Calculated properties

## SnSi10C (Pm), neutral C vacancy, 48-atom cell
hybrid DFT (HSE06) results
remark: doubtful
net μ_spin per cell: 0.001 μ_B

## Al7As2Sb5 (P1), neutral vacancy on the antimony sublattice (VSb) (site 4 of 5), 42-site supercell
DFT (LDA) results
remark: doubtful
net μ_spin per cell: 0.095 μ_B
maximum local spin moment: 0.024 μ_B

## D019 Co3W, hafnium substituting for tungsten (HfW), 1 of 6 replaced
SOGGA11 results
remark: doubtful
net μ_spin per cell: 0.001 μ_B
maximum local spin moment: 0.000 μ_B

## V2HfSrO8 (C2/m), nitrogen substituting for oxygen (N_O) (site 2 of 3), 1 of 32 replaced
r2SCAN+rVV10 results
net μ_spin per cell: 1 μ_B
maximum local spin moment: 0.589 μ_B

## In4Ga3As7 (P1), neutral As vacancy (site 2 of 7), 28-atom cell
DFT (LDA) results
remark: doubtful
net μ_spin per cell: 0.000 μ_B
maximum local spin moment: 0.000 μ_B

## Al2Ga6N5P3 (Pm), neutral vacancy on the gallium sublattice (VGa) (site 2 of 6), 32-site supercell
r2SCAN+rVV10 results
remark: doubtful: the moment doesn't fit the electron count, so bands are partly filled on this k-mesh
net μ_spin per cell: 1.52 μ_B
maximum local spin moment: 0.419 μ_B

## AlGaIn2N4 (I-4), cadmium substituting for indium (CdIn) (site 1 of 2), with 25% cadmium
BLYP results
net μ_spin per cell: 1 μ_B
maximum local spin moment: 0.216 μ_B

## Mn(dca)2 (P4_2/mnm), boron substituting for carbon (BC), with 12.5% boron
DFT-PBEsol results
remark: not the ground state
net μ_spin per cell: 9 μ_B
maximum local spin moment: 4.155 μ_B

## Al5GaAs4Sb2 (P3m1), lead substituting for aluminum (PbAl) (site 2 of 5), 1 of 20 replaced
SCAN+rVV10 results
remark: doubtful: the moment doesn't fit the electron count, so bands are partly filled on this k-mesh
net μ_spin per cell: 0.560 μ_B
maximum local spin moment: 0.059 μ_B

## AlGa2P3 (Cm), neutral vacancy on the phosphorus sublattice (VP) (site 3 of 6), 36-site supercell
AM05 results
remark: doubtful
net μ_spin per cell: 0.005 μ_B
maximum local spin moment: 0.000 μ_B

## CaGa4O7 (C2/c), Re substituting for Ga (site 2 of 2), 1 in 8
DFT (r2SCAN) results
net μ_spin per cell: 2 μ_B
maximum local spin moment: 0.995 μ_B

## alpha-quartz GeO2 (P3121), Zn substituting for Ge, 1 in 9
N12 results
net μ_spin per cell: 2 μ_B
maximum local spin moment: 0.447 μ_B

## Al2B4N5As (R3), neutral vacancy on the nitrogen sublattice (VN) (site 2 of 3), 48-site supercell
DFT-PBEsol results
net μ_spin per cell: 1 μ_B
maximum local spin moment: 0.104 μ_B

## hafnium germanate (I4_1/a), lanthanum substituting for hafnium (LaHf), 1 of 4 replaced
DFT-PBEsol results
net μ_spin per cell: 1 μ_B
maximum local spin moment: 0.119 μ_B

## tetragonal lanthanum orthovanadate (I4_1/amd), iron substituting for vanadium (Fe_V), 1 of 6 replaced
r2SCAN+rVV10 results
net μ_spin per cell: 3 μ_B
maximum local spin moment: 2.172 μ_B

## Ba3SiO5 (I4/mcm), Ru substituting for Si, 1 in 4
DFT-PBEsol results
net μ_spin per cell: 2 μ_B

## Co4IrNb (F-43m), nickel substituting for cobalt (NiCo), 1 of 16 replaced
hybrid DFT (HSE06) results
net μ_spin per cell: 30.96 μ_B
maximum local spin moment: 2.213 μ_B

## MgAgAs-type PtTiGe, tungsten substituting for titanium (WTi), 1 of 8 replaced
r2SCAN+D3(BJ)-ATM results
net μ_spin per cell: 1.99 μ_B
maximum local spin moment: 0.984 μ_B

## GaNaTe2 (I-42d), silicon substituting for gallium (SiGa), 1 of 8 replaced
DFT-PBEsol results
remark: doubtful: the moment doesn't fit the electron count, so bands are partly filled on this k-mesh
net μ_spin per cell: 0.704 μ_B
maximum local spin moment: 0.110 μ_B

## CuF3 (P6322), Cd substituting for Cu, 1 in 6
DFT (LDA) results
remark: doubtful: a missing or small moment may come from starting with too little spin, or none
net μ_spin per cell: 0.000 μ_B
maximum local spin moment: 0.000 μ_B

## ZrGe2O6 (C2/c), scandium substituting for zirconium (ScZr), 1 of 4 replaced
r2SCAN+D3(BJ) results
net μ_spin per cell: 1 μ_B
maximum local spin moment: 0.414 μ_B

## MgRbBO3 (P2_13), neutral vacancy on the magnesium sublattice (VMg), 24-site supercell
LAK results
net μ_spin per cell: 2 μ_B
maximum local spin moment: 0.337 μ_B

## Cs2La2SSe3 (P3m1), Bi substituting for Se (site 3 of 3), 1 in 12
r2SCAN+rVV10 results
net μ_spin per cell: 1 μ_B
maximum local spin moment: 0.509 μ_B

## Al2AgLiSe4 (I-4), neutral vacancy on the aluminum sublattice (VAl) (site 2 of 2), 32-site supercell
r2SCAN+D4 results
net μ_spin per cell: 3 μ_B
maximum local spin moment: 0.323 μ_B

## PoO2 (Fm-3m), Bi substituting for Po, 1 in 16
r2SCAN+rVV10 results
net μ_spin per cell: 1 μ_B
maximum local spin moment: 0.159 μ_B

## Ga3In5Se5S3 (P3m1), neutral sulfur antisite on the gallium site (SGa) (site 3 of 3), 48-site supercell
rVV10 results
net μ_spin per cell: 0.945 μ_B
maximum local spin moment: 0.191 μ_B

## LiH2SeI (Pmma), neutral vacancy on the hydrogen sublattice (VH), 40-site supercell
DFT-PBEsol results
net μ_spin per cell: 1 μ_B
maximum local spin moment: 0.177 μ_B

## IrRuTaMg (F-43m), neutral tantalum antisite on the ruthenium site (TaRu), 32-site supercell
DFT-PBEsol results
remark: doubtful: the moment doesn't fit the electron count, so bands are partly filled on this k-mesh
net μ_spin per cell: 1.445 μ_B
maximum local spin moment: 0.593 μ_B

## Ni6PtMn5 (Pmmm), neutral vacancy on the nickel sublattice (VNi) (next to 8 Mn and 4 Ni), 24-site supercell
HISS results
net μ_spin per cell: 50.51 μ_B
maximum local spin moment: 4.115 μ_B

## Ga2MnTa (P4/mmm), neutral gallium antisite on the tantalum site (GaTa), 32-site supercell
DFT (r2SCAN) results
remark: doubtful
net μ_spin per cell: 26.07 μ_B

## 4H-ZnS (P63mc), Bi substituting for S (site 2 of 2), 1 in 16
SCAN+rVV10 results
remark: doubtful
net μ_spin per cell: 0.042 μ_B
maximum local spin moment: 0.011 μ_B

## rhombohedral perovskite potassium metaniobate, nickel substituting for niobium (NiNb), with 25% nickel
DFT-PBEsol results
remark: doubtful: the moment doesn't fit the electron count, so bands are partly filled on this k-mesh
net μ_spin per cell: 0.622 μ_B
maximum local spin moment: 0.065 μ_B